Relaxed structures from a DFT study of these cases:
- an O vacancy with 2 N in place of 2 O beside it near the interface of amorphous Al2O3 on amorphous InGaZnO4
- an O vacancy near the interface of amorphous Al2O3 on amorphous InGaZnO4

They can include metastable forms and reference structures, such as a clean host or a free molecule. Learned potentials proposed many of the starting structures, and made any amorphous part.

A periodic cell (Al52Ga20In20N2O155Zn20, charge +5, net moment 1 μB), relaxed in r2SCAN:
269
Lattice="11 0 0 0 11 0 0 0 25.6374" pbc="T T T"
O 7.595 9.441 0.059
In 2.721 3.906 0.525
O 1.106 7.201 0.475
Zn 6.986 0.177 0.619
Zn 3.712 0.509 0.636
Ga 8.076 3.512 0.767
O 6.378 7.288 0.915
In 3.171 7.5 1.046
O 3.958 5.512 1.089
Ga 5.804 5.505 1.101
O 6.13 3.111 1.26
O 8.955 5.089 1.299
O 3.2 9.639 1.367
O 0.238 0.591 1.455
In 10.807 6.056 1.513
O 3.027 2.147 1.618
Zn 10.95 2.782 1.644
O 9.111 2.39 1.841
In 7.772 8.566 1.962
O 5.485 0.225 2.149
O 1.004 4.343 2.078
Zn 1.589 10.303 2.063
O 8.405 10.537 2.454
Ga 5.765 1.973 2.623
O 9.38 7.39 2.688
Ga 10.088 0.1 2.871
O 6.322 5.443 2.953
O 4.167 7.588 2.956
Zn 8.352 5.621 3.216
In 4.293 9.716 3.261
Ga 2.762 1.963 3.434
O 0.949 6.654 3.435
O 0.259 9.644 3.395
O 6.365 9.023 3.625
O 2.659 0.144 3.689
Zn 8.835 2.654 3.77
O 7.075 1.893 3.919
O 4.506 2.538 3.885
Ga 1.342 4.776 3.919
Ga 10.654 7.945 3.951
Zn 4.972 4.509 4.073
O 1.503 2.906 4.348
O 9.38 4.389 4.342
Zn 2.811 7.062 4.261
In 7.33 10.805 4.311
O 10.055 1.175 4.356
In 5.913 7.119 4.382
O 3.166 5.128 4.475
O 3.021 8.816 5.031
Zn 1.543 10.08 4.991
O 7.816 6.697 5.127
Ga 5.537 2.225 5.574
O 6.119 4 5.601
O 8.69 9.937 5.582
O 10.647 8.053 5.733
O 6.021 0.463 5.79
Zn 0.002 3.082 5.756
O 0.862 4.963 5.801
In 8.287 4.784 6.086
O 4.91 6.77 6.157
In 9.781 0.5 6.43
In 2.71 4.035 6.415
O 3.921 2.247 6.566
O 9.334 2.626 6.654
In 8.665 8.111 6.692
O 0.837 10.719 6.689
Zn 0.293 6.524 6.79
In 3.791 8.296 6.992
Zn 2.551 0.916 7.244
O 1.285 2.604 7.245
O 9.446 6.202 7.417
O 3.978 10.362 7.39
Zn 5.615 5.385 7.462
O 1.73 7.698 7.605
In 6.293 10.766 7.726
O 6.971 8.751 7.795
O 7.361 4.449 7.906
Ga 0.796 9.305 7.941
O 3.963 4.463 7.988
O 8.41 0.404 8.075
O 6.039 1.849 8.479
In 8.075 2.534 8.479
Ga 4.367 2.697 8.543
O 10.078 8.996 8.571
In 0.353 3.082 9.07
Zn 8.542 5.502 9.088
O 4.165 8.318 9.104
O 3.267 1.202 9.167
O 5.893 6.124 9.306
Ga 3.82 10.203 9.308
O 1.888 9.753 9.409
O 10.941 1.073 9.461
O 9.456 3.762 9.584
Zn 2.269 7.596 9.621
In 6.292 8.141 9.697
O 5.666 10.427 9.819
In 9.318 10.925 9.955
O 1.891 3.93 10.055
Ga 10.02 7.891 10.142
Zn 1.589 0.478 10.218
O 8.341 7.078 10.228
O 4.673 3.395 10.355
O 0.525 6.908 10.366
Zn 6.077 1.333 10.508
O 8.039 1.528 10.533
Ga 4.759 5.273 10.452
O 3.252 6.421 10.822
Ga 3.044 2.962 11.226
O 9.817 9.396 11.264
In 1.388 5.376 11.622
O 2.197 1.429 11.713
In 9.155 2.86 11.726
O 3.457 9.431 11.788
Zn 7.594 6.332 11.997
Ga 4.286 7.556 11.995
O 5.957 8.528 11.961
O 10.947 3.808 12.114
O 5.501 5.974 12.074
O 5.257 1.293 12.235
O 8.158 4.578 12.399
Zn 5.081 10.387 12.392
O 2.993 4.214 12.534
O 10.189 1.177 12.745
Ga 1.001 1.36 13.082
Ga 9.883 8.971 13.07
O 8.384 7.789 13.213
Ga 2.358 9.2 13.29
O 0.64 8.309 13.371
Zn 4.438 4.923 13.486
O 3.303 7.442 13.519
Ga 6.019 2.093 13.671
O 0.828 5.6 13.713
O 7.886 2.263 13.752
Ga 6.784 8.504 13.761
Al 0.037 4.064 13.862
O 1.579 10.821 13.889
O 5.954 3.883 14.079
Al 7.821 4.136 14.079
O 6.338 10.256 14.052
O 1.006 2.678 14.339
O 9.572 9.995 14.544
Al 0.797 7.042 14.633
In 9.402 1.122 14.767
O 9.549 3.989 14.844
O 7.541 5.651 15.06
O 3.217 9.338 15.094
O 5.823 7.692 15.233
O 4.212 5.787 15.339
Al 3.749 7.609 15.314
O 5.408 1.516 15.361
O 10.329 7.305 15.553
Al 2.028 10.534 15.603
Al 6.285 0.009 15.651
O 3.133 3.481 15.802
Al 5.907 5.767 15.842
O 2.077 6.881 15.819
Al 8.784 6.548 15.991
Al 9.928 9.037 15.999
Al 1.448 2.622 16.092
Al 2.577 5.135 16.093
O 7.935 0.394 16.193
O 2.277 1.088 16.29
O 8.299 8.291 16.336
O 0.558 9.747 16.329
Al 4.686 2.858 16.356
O 0.779 4.359 16.444
O 10.592 1.988 16.459
Al 9.92 3.698 16.684
O 5.818 4.191 16.81
O 5.663 9.844 16.821
Al 6.624 8.281 16.902
O 8.181 2.963 17.182
O 9.044 5.28 17.234
O 4.074 7.756 17.307
O 6.731 6.458 17.397
Al 7.374 4.46 17.622
Al 8.04 1.312 17.691
O 2.831 10.273 17.717
Al 4.282 9.405 17.811
O 4.346 2.023 17.866
O 2.722 5.29 17.872
Al 1.061 9.7 18.024
Al 2.711 1.151 18.105
O 1.607 2.627 18.123
Al 2.774 6.974 18.232
Al 1.22 4.417 18.446
O 10.273 9.181 18.521
O 6.593 0.741 18.553
O 10.365 3.603 18.625
O 1.47 8.088 18.566
O 9.403 0.94 18.745
Al 10.979 1.895 18.713
O 6.881 8.597 18.695
O 0.939 0.279 18.838
O 0.225 5.863 18.885
Al 7.318 6.882 19.122
Al 9.569 5.186 19.237
Al 10.787 7.551 19.243
Al 5.18 1.674 19.382
O 7.601 4.825 19.375
O 9.047 6.964 19.395
Al 6.531 10.193 19.53
O 4.745 9.44 19.621
Al 9.563 10.404 19.575
O 3.425 1.027 19.876
O 3.28 6.946 20.008
O 5.937 6.443 20.224
O 2.008 4.353 20.28
O 5.99 2.921 20.43
O 8.054 10.255 20.421
O 0.557 1.93 20.554
Al 1.126 0.205 20.676
Al 5.122 7.93 20.725
O 2.299 9.806 20.749
O 5.683 0.43 20.772
Al 6.217 4.718 20.753
Al 3.942 10.635 20.874
Al 3.081 5.501 21.047
O 0.436 7.55 20.951
O 10.532 10.471 21.007
O 9.812 5.081 21.113
Al 2.188 8.048 21.087
Al 1.468 3.108 21.388
Al 6.612 1.703 21.743
O 4.493 4.712 21.747
O 6.401 8.672 21.684
Al 0.27 5.938 21.852
O 3.854 8.228 21.963
Al 7.688 9.728 22.049
O 8.298 2.328 22.056
Al 8.844 4.05 22.13
O 7.272 4.902 22.267
O 2.067 6.313 22.314
O 2.765 2.479 22.505
O 0.605 4.127 22.519
O 1.175 0.237 22.56
O 4.013 -0.001 22.705
Al 10.528 10.567 22.762
O 7.048 0.169 22.945
Al 4.23 3.398 22.932
O 9.211 9.268 22.882
O 5.733 2.484 23.097
Al 2.596 0.854 23.291
O 10.84 6.735 23.514
Al 4.35 7.948 23.589
Al 5.463 10.864 23.729
Al 8.74 1.97 23.771
O 9.411 3.717 23.845
Al 6.937 5.717 23.797
Al 9.529 7.844 23.86
O 10.043 0.82 23.979
O 5.581 6.778 23.982
Al 0.18 3.862 24.176
O 8.028 7.089 24.228
Al 1.501 6.625 24.337
O 5.327 9.224 24.355
O 2.968 7.589 24.556
O 4.176 3.468 24.703
O 1.374 4.946 24.898
N 0.014 9.787 24.871
O 2.2 0.631 24.963
Al 5.829 2.704 25.001
Al 6.619 8.101 24.973
O 7.644 2.064 25.145
O 5.327 0.888 25.18
O 6.736 4.612 25.19
Al 0.448 0.827 25.283
N 10.374 8.915 25.317
O 0.443 2.606 25.358

A periodic cell (Al52Ga20In20N2O155Zn20, charge +6), relaxed in r2SCAN:
269
Lattice="11 0 0 0 11 0 0 0 25.6374" pbc="T T T"
O 7.625 9.424 0.059
O 1.065 7.211 0.414
In 2.732 3.923 0.529
Zn 6.975 0.152 0.643
Zn 3.702 0.51 0.639
Ga 8.063 3.509 0.803
O 6.406 7.28 0.897
In 3.132 7.524 1.037
O 3.951 5.543 1.061
Ga 5.794 5.519 1.101
O 6.126 3.101 1.266
O 8.954 5.088 1.309
O 3.163 9.665 1.373
O 0.234 0.663 1.5
In 10.803 6.071 1.515
O 3.003 2.141 1.605
Zn 10.925 2.86 1.744
O 9.104 2.396 1.879
In 7.73 8.566 1.992
O 5.471 0.217 2.147
O 1.032 4.393 2.061
Zn 1.6 10.383 2.131
O 8.396 10.541 2.455
Ga 5.757 1.964 2.631
O 9.391 7.422 2.659
Ga 10.063 0.137 2.905
O 6.313 5.455 2.948
O 4.158 7.603 2.929
Zn 8.349 5.64 3.228
In 4.282 9.721 3.275
Ga 2.754 1.986 3.435
O 0.952 6.684 3.418
O 0.242 9.676 3.395
O 6.354 9.026 3.643
O 2.659 0.167 3.72
Zn 8.804 2.67 3.816
O 7.061 1.883 3.925
O 4.496 2.547 3.879
Ga 1.346 4.802 3.92
Ga 10.651 7.966 3.948
Zn 4.977 4.511 4.082
O 1.443 2.918 4.281
O 9.388 4.405 4.34
Zn 2.823 7.069 4.258
In 7.331 10.804 4.34
O 10.031 1.196 4.39
In 5.911 7.118 4.4
O 3.168 5.133 4.473
O 3.028 8.824 5.026
Zn 1.538 10.075 5.017
O 7.828 6.706 5.107
Ga 5.529 2.231 5.584
O 6.13 3.999 5.595
O 8.704 9.948 5.593
Zn 0.003 3.087 5.747
O 10.655 8.066 5.727
O 6.002 0.463 5.797
O 0.868 4.979 5.795
In 8.301 4.798 6.095
O 4.899 6.768 6.16
In 2.709 4.069 6.442
In 9.784 0.513 6.468
O 3.909 2.27 6.559
O 9.335 2.646 6.665
In 8.677 8.129 6.712
O 0.837 10.727 6.703
Zn 0.298 6.54 6.793
In 3.793 8.306 7.001
Zn 2.553 0.927 7.246
O 1.285 2.622 7.233
O 9.45 6.214 7.414
O 3.969 10.369 7.401
Zn 5.622 5.398 7.477
O 1.733 7.709 7.605
In 6.285 10.774 7.738
O 6.962 8.755 7.79
O 7.363 4.465 7.906
O 3.971 4.478 8.003
Ga 0.798 9.313 7.957
O 8.4 0.411 8.091
O 6.034 1.86 8.47
In 8.069 2.547 8.486
Ga 4.364 2.706 8.547
O 10.076 8.995 8.569
In 0.347 3.093 9.062
Zn 8.544 5.514 9.094
O 4.167 8.321 9.108
O 3.261 1.215 9.165
O 5.901 6.13 9.317
Ga 3.815 10.204 9.325
O 10.928 1.078 9.43
O 1.886 9.758 9.422
O 9.454 3.774 9.588
Zn 2.272 7.595 9.627
In 6.296 8.149 9.701
O 5.661 10.439 9.828
O 1.887 3.938 10.049
In 9.31 10.944 9.982
Zn 1.576 0.494 10.2
O 8.344 7.088 10.231
Ga 10.024 7.902 10.151
O 4.676 3.394 10.36
O 0.528 6.915 10.372
Zn 6.066 1.352 10.513
O 8.029 1.548 10.538
Ga 4.763 5.274 10.455
O 3.255 6.417 10.824
Ga 3.038 2.965 11.219
O 9.819 9.405 11.273
In 1.39 5.381 11.628
O 2.187 1.434 11.699
In 9.156 2.876 11.726
O 3.468 9.425 11.776
Zn 7.597 6.336 11.996
Ga 4.293 7.551 11.996
O 5.966 8.522 11.959
O 10.951 3.813 12.123
O 5.503 5.97 12.079
O 5.252 1.293 12.241
O 8.159 4.584 12.408
Zn 5.089 10.385 12.386
O 2.986 4.207 12.536
O 10.182 1.174 12.731
Ga 0.995 1.359 13.067
Ga 9.89 8.972 13.082
O 8.395 7.785 13.223
Ga 2.363 9.194 13.272
O 0.645 8.303 13.371
Zn 4.437 4.912 13.478
O 3.299 7.441 13.516
Ga 6.017 2.093 13.673
O 0.851 5.592 13.735
O 7.885 2.263 13.755
Ga 6.791 8.499 13.757
Al 0.045 4.063 13.87
O 1.587 10.819 13.862
O 6.342 10.249 14.046
O 5.953 3.883 14.09
Al 7.823 4.131 14.083
O 0.988 2.657 14.348
Al 0.811 7.045 14.64
O 9.587 9.994 14.562
In 9.402 1.116 14.758
O 9.555 3.981 14.85
O 7.548 5.64 15.071
O 3.235 9.343 15.085
O 5.827 7.683 15.229
O 4.209 5.785 15.331
Al 3.757 7.611 15.307
O 5.406 1.509 15.362
Al 6.284 0.001 15.641
O 10.345 7.302 15.564
Al 2.039 10.539 15.567
O 3.134 3.476 15.798
Al 5.904 5.757 15.831
O 2.086 6.889 15.839
Al 8.797 6.546 15.981
Al 9.943 9.031 16.022
Al 1.461 2.617 16.09
Al 2.583 5.133 16.086
O 7.931 0.399 16.183
O 2.288 1.079 16.284
O 8.304 8.281 16.333
O 0.593 9.732 16.304
Al 4.688 2.854 16.353
O 0.784 4.354 16.445
O 10.606 1.984 16.498
Al 9.925 3.701 16.681
O 5.813 4.188 16.811
O 5.681 9.838 16.827
Al 6.631 8.267 16.894
O 8.182 2.974 17.17
O 9.054 5.287 17.24
O 4.088 7.75 17.306
O 6.731 6.446 17.399
Al 7.374 4.472 17.606
Al 8.026 1.324 17.67
O 2.857 10.273 17.735
Al 4.299 9.395 17.808
O 4.353 2.024 17.872
O 2.726 5.279 17.871
Al 1.093 9.691 17.992
Al 2.725 1.147 18.093
O 1.622 2.623 18.123
Al 2.779 6.966 18.212
Al 1.219 4.409 18.431
O 10.268 9.161 18.451
O 6.594 0.743 18.554
Al 10.971 1.88 18.636
O 10.371 3.597 18.623
O 1.483 8.089 18.584
O 9.389 0.931 18.716
O 6.892 8.587 18.694
O 0.94 0.272 18.793
O 0.228 5.857 18.887
Al 7.323 6.87 19.117
Al 9.568 5.177 19.223
Al 10.789 7.544 19.225
Al 5.186 1.669 19.385
O 7.606 4.817 19.368
O 9.051 6.962 19.412
Al 6.535 10.191 19.501
Al 9.542 10.381 19.5
O 4.767 9.429 19.627
O 3.428 1.022 19.886
O 3.291 6.932 19.998
O 5.944 6.426 20.228
O 1.988 4.368 20.295
O 6.019 2.898 20.439
O 8.057 10.234 20.411
O 0.565 1.905 20.543
Al 1.148 0.194 20.612
Al 6.231 4.697 20.739
Al 5.142 7.918 20.726
O 2.311 9.803 20.725
O 5.694 0.412 20.784
O 0.443 7.535 20.943
O 10.532 10.472 20.914
Al 3.954 10.624 20.873
Al 3.104 5.491 21.042
Al 2.199 8.046 21.044
O 9.811 5.061 21.106
Al 1.473 3.086 21.373
O 4.498 4.674 21.744
O 6.431 8.612 21.72
Al 6.628 1.686 21.752
Al 0.315 5.88 21.783
O 3.863 8.231 21.948
Al 7.669 9.729 22.035
O 8.336 2.275 22.091
Al 8.856 4.018 22.127
O 7.276 4.861 22.264
O 2.085 6.299 22.316
O 1.149 0.169 22.542
O 2.748 2.441 22.511
O 0.606 4.102 22.506
Al 10.468 10.683 22.626
O 3.997 10.98 22.718
Al 4.224 3.36 22.931
O 9.261 9.304 22.873
O 7.054 0.145 22.954
O 5.735 2.452 23.104
Al 2.56 0.814 23.285
O 10.846 6.699 23.464
Al 9.477 7.732 23.602
Al 4.353 7.959 23.58
Al 5.459 10.868 23.734
Al 8.775 1.967 23.823
O 9.426 3.708 23.844
Al 6.893 5.685 23.779
O 10.08 0.751 24.05
O 5.559 6.767 23.988
O 8.006 7.074 24.142
Al 0.189 3.913 24.173
Al 1.536 6.619 24.275
O 5.341 9.223 24.355
O 2.955 7.64 24.541
O 4.174 3.445 24.703
O 1.431 4.956 24.854
O 2.127 0.607 24.959
Al 5.831 2.697 25.011
Al 6.629 8.096 24.959
O 5.322 0.879 25.191
O 7.656 2.051 25.168
O 6.725 4.601 25.189
N 10.258 8.811 25.257
Al 0.448 0.971 25.361
O 0.402 2.702 25.408
N 10.888 9.677 25.477

A periodic cell (Al52Ga20In20N2O155Zn20, charge +4), relaxed in r2SCAN:
269
Lattice="11 0 0 0 11 0 0 0 25.6374" pbc="T T T"
O 7.561 9.455 0.047
In 2.715 3.905 0.519
O 1.128 7.207 0.534
Zn 7.003 0.201 0.615
Zn 3.722 0.511 0.641
Ga 8.089 3.52 0.744
O 6.361 7.288 0.912
O 3.968 5.497 1.101
Ga 5.817 5.493 1.102
In 3.207 7.489 1.056
O 6.133 3.127 1.252
O 8.944 5.104 1.293
O 3.216 9.626 1.367
O 0.265 0.598 1.465
In 10.802 6.058 1.534
O 3.051 2.162 1.622
Zn 10.98 2.746 1.606
O 9.125 2.402 1.816
In 7.814 8.573 1.927
Zn 1.577 10.253 2.028
O 5.483 0.242 2.145
O 0.995 4.332 2.087
O 8.405 10.559 2.433
Ga 5.76 1.991 2.615
O 9.375 7.376 2.719
Ga 10.099 0.091 2.851
O 6.326 5.441 2.958
O 4.174 7.585 2.976
Zn 8.349 5.615 3.215
In 4.303 9.721 3.257
Ga 2.765 1.957 3.429
O 0.263 9.638 3.402
O 0.949 6.648 3.461
O 6.379 9.029 3.602
O 2.665 0.139 3.678
Zn 8.845 2.654 3.738
O 7.075 1.909 3.91
O 4.507 2.544 3.891
Ga 1.341 4.768 3.922
Ga 10.656 7.944 3.965
Zn 4.97 4.519 4.075
O 10.051 1.169 4.342
O 9.378 4.384 4.344
Zn 2.806 7.064 4.268
In 7.332 10.812 4.288
O 1.52 2.9 4.367
In 5.924 7.132 4.372
O 3.164 5.128 4.486
O 3.016 8.817 5.042
Zn 1.549 10.092 4.979
O 7.811 6.693 5.15
Ga 5.544 2.228 5.564
O 6.116 4.006 5.611
O 8.679 9.932 5.573
O 6.04 0.471 5.788
Zn 0.004 3.074 5.753
O 0.859 4.952 5.81
O 10.646 8.057 5.751
In 8.286 4.776 6.087
O 4.921 6.774 6.155
In 9.776 0.494 6.409
In 2.714 4.027 6.411
O 3.932 2.241 6.573
O 9.344 2.621 6.662
In 8.657 8.104 6.684
O 0.838 10.719 6.687
Zn 0.292 6.516 6.791
In 3.792 8.292 6.988
Zn 2.554 0.912 7.241
O 1.292 2.595 7.248
Zn 5.616 5.381 7.449
O 9.448 6.199 7.427
O 3.988 10.361 7.387
O 1.729 7.692 7.611
In 6.297 10.765 7.72
O 6.979 8.754 7.803
O 7.362 4.44 7.912
Ga 0.794 9.301 7.931
O 3.963 4.461 7.991
O 8.414 0.402 8.067
O 6.043 1.843 8.491
In 8.081 2.527 8.479
Ga 4.372 2.695 8.541
O 10.08 9.002 8.583
In 0.353 3.078 9.063
Zn 8.543 5.497 9.089
O 4.165 8.319 9.105
O 3.269 1.199 9.17
O 5.892 6.124 9.3
Ga 3.823 10.205 9.3
O 1.889 9.753 9.401
O 10.943 1.079 9.491
O 9.458 3.757 9.589
Zn 2.267 7.599 9.62
In 6.29 8.14 9.696
O 5.666 10.423 9.822
In 9.323 10.91 9.939
O 1.887 3.927 10.059
Ga 10.019 7.888 10.145
Zn 1.595 0.473 10.224
O 8.341 7.073 10.232
O 4.67 3.395 10.357
Ga 4.756 5.274 10.442
O 0.525 6.909 10.374
Zn 6.084 1.324 10.508
O 8.047 1.514 10.534
O 3.249 6.421 10.82
Ga 3.042 2.961 11.226
O 9.817 9.393 11.268
In 1.386 5.374 11.623
O 2.203 1.425 11.722
In 9.162 2.851 11.724
O 3.451 9.43 11.797
Zn 7.591 6.325 11.995
Ga 4.283 7.555 11.995
O 5.953 8.528 11.964
O 10.945 3.81 12.117
O 5.499 5.973 12.067
O 5.259 1.291 12.234
O 8.156 4.57 12.394
Zn 5.08 10.385 12.39
O 2.992 4.216 12.534
O 10.194 1.18 12.759
Ga 1.008 1.358 13.093
Ga 9.88 8.967 13.072
O 8.38 7.785 13.212
Ga 2.356 9.199 13.3
O 0.637 8.309 13.38
Zn 4.438 4.925 13.483
O 3.304 7.435 13.52
Ga 6.019 2.091 13.67
O 0.82 5.602 13.713
O 7.884 2.259 13.754
Ga 6.782 8.502 13.762
Al 0.036 4.064 13.865
O 1.578 10.819 13.904
O 5.954 3.882 14.074
Al 7.822 4.133 14.075
O 6.343 10.257 14.05
O 1.021 2.689 14.335
O 9.563 9.991 14.543
Al 0.79 7.04 14.64
In 9.401 1.119 14.773
O 9.546 3.989 14.843
O 7.539 5.651 15.054
O 3.211 9.331 15.095
O 5.821 7.688 15.229
O 4.214 5.783 15.342
Al 3.751 7.605 15.315
O 5.409 1.515 15.36
O 10.322 7.303 15.56
Al 2.028 10.528 15.624
Al 6.289 0.008 15.652
O 3.134 3.48 15.808
Al 5.909 5.762 15.844
O 2.076 6.877 15.817
Al 8.775 6.546 15.998
Al 9.919 9.038 16.002
Al 1.443 2.621 16.093
Al 2.576 5.132 16.095
O 7.938 0.387 16.201
O 2.276 1.091 16.289
O 8.292 8.29 16.337
O 0.542 9.754 16.337
O 10.589 1.989 16.436
Al 4.684 2.852 16.36
O 0.779 4.359 16.443
Al 9.916 3.689 16.687
O 5.822 4.184 16.809
O 5.653 9.841 16.805
Al 6.616 8.284 16.905
O 8.178 2.946 17.194
O 9.037 5.268 17.23
O 4.072 7.761 17.297
O 6.73 6.457 17.393
Al 7.375 4.445 17.631
Al 8.037 1.292 17.711
O 2.812 10.269 17.694
Al 4.274 9.415 17.802
O 4.344 2.014 17.865
O 2.721 5.295 17.872
Al 1.044 9.703 18.036
Al 2.703 1.149 18.111
O 1.599 2.624 18.12
Al 2.769 6.983 18.222
Al 1.22 4.417 18.45
O 1.457 8.083 18.546
O 10.267 9.189 18.538
O 6.588 0.715 18.561
O 10.362 3.601 18.625
Al 10.983 1.899 18.748
O 6.869 8.594 18.694
O 9.415 0.942 18.754
O 0.94 0.278 18.86
O 0.222 5.862 18.883
Al 7.313 6.883 19.123
Al 9.571 5.186 19.246
Al 10.782 7.552 19.245
Al 5.179 1.658 19.382
O 7.602 4.822 19.378
O 9.042 6.961 19.381
O 4.717 9.447 19.599
Al 6.522 10.166 19.58
Al 9.582 10.415 19.61
O 3.417 1.019 19.87
O 3.293 6.961 19.991
O 5.934 6.442 20.22
O 2.021 4.334 20.26
O 5.982 2.921 20.419
O 8.064 10.293 20.426
O 0.551 1.939 20.561
Al 1.117 0.204 20.713
Al 5.087 7.925 20.69
O 5.668 0.435 20.773
Al 6.212 4.718 20.755
O 2.29 9.795 20.762
O 0.418 7.561 20.946
Al 3.929 10.629 20.878
Al 3.079 5.5 21.017
O 10.543 10.45 21.049
O 9.818 5.089 21.119
Al 2.177 8.033 21.117
Al 1.469 3.115 21.395
O 6.38 8.742 21.569
Al 6.603 1.706 21.74
O 4.492 4.723 21.733
Al 0.263 5.967 21.879
O 8.283 2.346 22.04
O 3.857 8.229 21.961
Al 7.689 9.739 22.044
Al 8.842 4.058 22.13
O 7.274 4.916 22.262
O 2.068 6.333 22.257
O 2.775 2.497 22.502
O 0.621 4.147 22.524
O 1.189 0.278 22.565
O 4.015 0.008 22.702
Al 10.562 10.494 22.833
O 7.036 0.18 22.938
Al 4.232 3.418 22.928
O 9.167 9.242 22.873
O 5.732 2.504 23.09
Al 2.609 0.873 23.3
O 10.847 6.766 23.535
Al 4.336 7.93 23.586
Al 8.734 1.965 23.748
Al 5.459 10.862 23.728
O 9.412 3.718 23.838
Al 6.959 5.73 23.797
O 10.034 0.844 23.938
Al 9.546 7.902 23.947
O 5.59 6.779 23.953
Al 0.184 3.84 24.174
O 8.036 7.095 24.25
O 5.319 9.214 24.33
Al 1.454 6.655 24.422
O 2.965 7.558 24.561
O 4.177 3.485 24.699
N 10.99 9.838 24.761
O 1.34 4.953 24.922
O 2.238 0.632 24.972
Al 5.831 2.713 24.991
Al 6.612 8.1 24.968
O 7.642 2.071 25.132
O 5.332 0.896 25.172
O 6.742 4.614 25.176
Al 0.452 0.753 25.257
O 0.475 2.565 25.33
N 10.352 8.973 25.349
